DFT results

[harmonic transition-state theory on rev-vdW-DF2] reaction AlH(Cp)* → Al(Cp)* + H* on Al-terminated Al3Ta(110) (remark: this method missed its lab check on barriers; the saddle is mainly another motion than the bond's breaking): log10 of the forward rate constant in s⁻¹ (200 °C) = 7.0, log10 of the forward rate constant in s⁻¹ (300 °C) = 8.2, log10 of the forward rate constant in s⁻¹ (400 °C) = 9.0
[harmonic transition-state theory on r2SCAN+rVV10//rev-vdW-DF2] bond scission of adsorbed COOH that gives COH* and O* on molybdenum (110) (remark: the same calculation in rev-vdW-DF2 missed its lab check on barriers): log10 of the forward rate constant in s⁻¹ (200 °C) = 9.5, log10 of the forward rate constant in s⁻¹ (300 °C) = 10.2, log10 of the forward rate constant in s⁻¹ (400 °C) = 10.6, log10 of the backward rate constant in s⁻¹ (300 °C, per site at unit coverages) = -3.7
[harmonic transition-state theory on r2SCAN+rVV10//rev-vdW-DF2] loss of one F atom from adsorbed Al(C2H5)3F to the Al/Ir-terminated IrAl(110) surface, leaving Al(C2H5)3* and F* (remark: the same calculation in rev-vdW-DF2 missed its lab check on barriers; a bond is so stretched that an adsorbate may be little more than its pieces): log10 of the forward rate constant in s⁻¹ (200 °C) = -2.2, log10 of the forward rate constant in s⁻¹ (300 °C) = 0.6, log10 of the forward rate constant in s⁻¹ (400 °C) = 2.5, log10 of the backward rate constant in s⁻¹ (300 °C, per site at unit coverages) = 5.8
[harmonic transition-state theory on rev-vdW-DF2] step H2* + O* → OH* + H* on Ru(0001) with a preadsorbed O coverage of 11.8 nm⁻², 1.02 nm² cell (remark: this method missed its lab check on clean surfaces' barriers; a stray imaginary mode, so a lower structure may lie near): log10 of the forward rate constant in s⁻¹ (200 °C, per site at unit coverages) = 0.6, log10 of the forward rate constant in s⁻¹ (300 °C, per site at unit coverages) = 2.1, log10 of the forward rate constant in s⁻¹ (400 °C, per site at unit coverages) = 3.1
[harmonic transition-state theory on rev-vdW-DF2] loss of one F atom from adsorbed AlH(CH3)2F to the Al/Rh-terminated RhAl(110) surface, leaving AlH(CH3)2* and F* (remark: this method missed its lab check on barriers; a pose with a barely broken bond is lower): log10 of the forward rate constant in s⁻¹ (200 °C) = 5.3, log10 of the forward rate constant in s⁻¹ (300 °C) = 6.6, log10 of the forward rate constant in s⁻¹ (400 °C) = 7.6
[harmonic transition-state theory on r2SCAN+rVV10//rev-vdW-DF2] the reaction Ni(Me-amd)* + O* → Ni* + CH3NC(CH3)(O)NCH3* on Ni(111), Me-amd: N,N'-dimethylacetamidinate (remark: the same calculation in rev-vdW-DF2 missed its lab check on barriers): log10 of the forward rate constant in s⁻¹ (200 °C, per site at unit coverages) = -5.6, log10 of the forward rate constant in s⁻¹ (300 °C, per site at unit coverages) = -2.5, log10 of the forward rate constant in s⁻¹ (400 °C, per site at unit coverages) = -0.2, log10 of the backward rate constant in s⁻¹ (300 °C, per site at unit coverages) = 11.8
[harmonic transition-state theory on rev-vdW-DF2] surface reaction IrCl(CO)3* + B* ⟶ Ir(CO)3* + BCl* on the Ir(111) slab (remark: this method missed its lab check on barriers): log10 of the forward rate constant in s⁻¹ (200 °C, per site at unit coverages) = 6.7, log10 of the forward rate constant in s⁻¹ (300 °C, per site at unit coverages) = 7.7, log10 of the forward rate constant in s⁻¹ (400 °C, per site at unit coverages) = 8.4, log10 of the backward rate constant in s⁻¹ (300 °C, per site at unit coverages) = -0.3
[harmonic transition-state theory on rev-vdW-DF2] reaction Al(MeCp)Cl* → AlCl* + (MeCp)* on Al/Sc-terminated Al3Sc(111) (remark: this method missed its lab check on barriers; the saddle is mainly another motion than the bond's breaking): log10 of the forward rate constant in s⁻¹ (200 °C) = 9.2, log10 of the forward rate constant in s⁻¹ (300 °C) = 9.7, log10 of the forward rate constant in s⁻¹ (400 °C) = 10.0, log10 of the backward rate constant in s⁻¹ (300 °C, per site at unit coverages) = 5.3
[harmonic transition-state theory on r2SCAN+rVV10//rev-vdW-DF2] reaction Ti(cyclo[CCHCHCHCH])* → Ti* + cyclo[CCHCHCHCH]* on Si-terminated C54-TiSi2(111) precovered with 8.8 Si per nm², 1.36 nm² cell (remark: the same calculation in rev-vdW-DF2 missed its lab check on clean surfaces' barriers; the surface itself rearranges; the saddle is mainly another motion than the bond's breaking): log10 of the forward rate constant in s⁻¹ (200 °C) = -18.9, log10 of the forward rate constant in s⁻¹ (300 °C) = -13.2, log10 of the forward rate constant in s⁻¹ (400 °C) = -9.2, log10 of the backward rate constant in s⁻¹ (300 °C, per site at unit coverages) = 3.4
[harmonic transition-state theory on rev-vdW-DF2] the reaction cyclo[CCHCHCHCH]* + O* → cyclo[CCCHCHCH]* + OH* on Rh(211) (remark: this method missed its lab check on barriers): log10 of the forward rate constant in s⁻¹ (200 °C, per site at unit coverages) = -1.9, log10 of the forward rate constant in s⁻¹ (300 °C, per site at unit coverages) = 0.7, log10 of the forward rate constant in s⁻¹ (400 °C, per site at unit coverages) = 2.5, log10 of the backward rate constant in s⁻¹ (300 °C, per site at unit coverages) = 1.6
[harmonic transition-state theory on rev-vdW-DF2] reaction Ti(CH3CH(CH3)O)(NH3)* → Ti(CH3CH(CH3)O)* + NH3* on N/Ti-terminated TiN(100) (remark: this method missed its lab check on barriers): log10 of the forward rate constant in s⁻¹ (200 °C) = 4.7, log10 of the forward rate constant in s⁻¹ (300 °C) = 6.1, log10 of the forward rate constant in s⁻¹ (400 °C) = 7.0, log10 of the backward rate constant in s⁻¹ (300 °C, per site at unit coverages) = 9.8
[harmonic transition-state theory on optB88-vdW//rev-vdW-DF2] H atom transfer from adsorbed C2H2 to the Al-terminated Al3Ti(110) surface, leaving CHC* (remark: the same calculation in rev-vdW-DF2 missed its lab check on barriers): log10 of the forward rate constant in s⁻¹ (200 °C) = 4.0, log10 of the forward rate constant in s⁻¹ (300 °C) = 5.7, log10 of the forward rate constant in s⁻¹ (400 °C) = 6.9, log10 of the backward rate constant in s⁻¹ (300 °C, per site at unit coverages) = 9.3, log10 of the reaction probability per collision from the gas (300 °C) = 0.0
[harmonic transition-state theory on RPBE//rev-vdW-DF2] bond scission of adsorbed CH3N(CH3)CHO that gives CH3N(CH)CH3* and O* on copper (111) (remark: the reactant is unbound in this method, so this means little): log10 of the forward rate constant in s⁻¹ (200 °C) = -8.1, log10 of the forward rate constant in s⁻¹ (300 °C) = -4.6, log10 of the forward rate constant in s⁻¹ (400 °C) = -2.1
[harmonic transition-state theory on optB88-vdW//rev-vdW-DF2] F loss from adsorbed Mo(NH)F3 to give Mo(NH)F2* and F* on β-Mo2N(001) with Mo/N termination (remark: the same calculation in rev-vdW-DF2 missed its lab check on barriers): log10 of the forward rate constant in s⁻¹ (200 °C) = 2.5, log10 of the forward rate constant in s⁻¹ (300 °C) = 4.4, log10 of the forward rate constant in s⁻¹ (400 °C) = 5.8, log10 of the backward rate constant in s⁻¹ (300 °C, per site at unit coverages) = 7.6
[harmonic transition-state theory on rev-vdW-DF2] the reaction WO2Cl* → WO2* + Cl* on W(110) (remark: this method missed its lab check on barriers): log10 of the forward rate constant in s⁻¹ (200 °C) = 8.1, log10 of the forward rate constant in s⁻¹ (300 °C) = 8.8, log10 of the forward rate constant in s⁻¹ (400 °C) = 9.3, log10 of the backward rate constant in s⁻¹ (300 °C, per site at unit coverages) = 4.7
[harmonic transition-state theory on rev-vdW-DF2] reaction Ir(acac)3* → Ir(acac)2* + acac* on Si-terminated IrSi(011) (axes b < a < c), acac: acetylacetonate (remark: this method missed its lab check on barriers; DFT didn't follow the whole path): log10 of the forward rate constant in s⁻¹ (200 °C) = 0.9, log10 of the forward rate constant in s⁻¹ (300 °C) = 3.0, log10 of the forward rate constant in s⁻¹ (400 °C) = 4.5, log10 of the backward rate constant in s⁻¹ (300 °C, per site at unit coverages) = -27.2, log10 of the reaction probability per collision from the gas (300 °C) = -1.3
[harmonic transition-state theory on r2SCAN+rVV10//rev-vdW-DF2] CH3CCCCH3* dissociation into CH3CC* and CH3C* on the Al/Ni-terminated NiAl(110) surface (remark: the same calculation in rev-vdW-DF2 missed its lab check on barriers): log10 of the forward rate constant in s⁻¹ (200 °C) = -0.2, log10 of the forward rate constant in s⁻¹ (300 °C) = 2.2, log10 of the forward rate constant in s⁻¹ (400 °C) = 3.9, log10 of the backward rate constant in s⁻¹ (300 °C, per site at unit coverages) = 3.1
[harmonic transition-state theory on rev-vdW-DF2] reaction MoH2Cp2* → MoH2(cyclo[CCHCHCHCH])(Cp)* + H* on Si-terminated tetragonal MoSi2(112) (remark: this method missed its lab check on barriers; the surface itself rearranges; the barrier may be too low, as DFT didn't follow the whole path; a much lower path may exist): log10 of the forward rate constant in s⁻¹ (200 °C) = 0.2, log10 of the forward rate constant in s⁻¹ (300 °C) = 2.4, log10 of the forward rate constant in s⁻¹ (400 °C) = 3.9, log10 of the backward rate constant in s⁻¹ (300 °C, per site at unit coverages) = -7.7, log10 of the reaction probability per collision from the gas (300 °C) = -3.8
[harmonic transition-state theory on optB88-vdW//rev-vdW-DF2] the reaction Ta(NH3)Br4* → Ta(NH3)Br3* + Br* on N-terminated ε-TaN(10-11) (remark: the same calculation in rev-vdW-DF2 missed its lab check on barriers): log10 of the forward rate constant in s⁻¹ (200 °C) = 12.2, log10 of the forward rate constant in s⁻¹ (300 °C) = 12.2, log10 of the forward rate constant in s⁻¹ (400 °C) = 12.2, log10 of the backward rate constant in s⁻¹ (300 °C, per site at unit coverages) = 0.7
[harmonic transition-state theory on optB88-vdW//rev-vdW-DF2] elementary step RuH2(PF3)* → RuH(PF3)* + H* on the Ru/Si-terminated (110) surface of RuSi in the CsCl structure type (remark: the same calculation in rev-vdW-DF2 missed its lab check on barriers): log10 of the forward rate constant in s⁻¹ (200 °C) = 8.0, log10 of the forward rate constant in s⁻¹ (300 °C) = 8.9, log10 of the forward rate constant in s⁻¹ (400 °C) = 9.5, log10 of the backward rate constant in s⁻¹ (300 °C, per site at unit coverages) = 10.1
[harmonic transition-state theory on optB88-vdW//rev-vdW-DF2] CuCl_ads → Cu_ads + Cl_ads on θ-CuAl2(001), Al-terminated (remark: the same calculation in rev-vdW-DF2 missed its lab check on barriers; the surface itself rearranges; no saddle, as the path falls straight to the products): log10 of the forward rate constant in s⁻¹ (200 °C) = 10.8, log10 of the forward rate constant in s⁻¹ (300 °C) = 11.1, log10 of the forward rate constant in s⁻¹ (400 °C) = 11.3, log10 of the backward rate constant in s⁻¹ (300 °C, per site at unit coverages) = 10.5, log10 of the reaction probability per collision from the gas (300 °C) = 0.0
[harmonic transition-state theory on r2SCAN+rVV10//rev-vdW-DF2] the reaction Ru(EtCp)* + H* → Ru* + EtCpH* on Al-terminated RuAl(100), EtCpH: 1-ethylcyclopentadiene (remark: the same calculation in rev-vdW-DF2 missed its lab check on barriers; the saddle is only one stage's, and another may be higher; a much lower path may exist; DFT didn't follow the whole path): log10 of the forward rate constant in s⁻¹ (200 °C, per site at unit coverages) = -15.5, log10 of the forward rate constant in s⁻¹ (300 °C, per site at unit coverages) = -10.5, log10 of the forward rate constant in s⁻¹ (400 °C, per site at unit coverages) = -6.9, log10 of the backward rate constant in s⁻¹ (300 °C, per site at unit coverages) = 6.8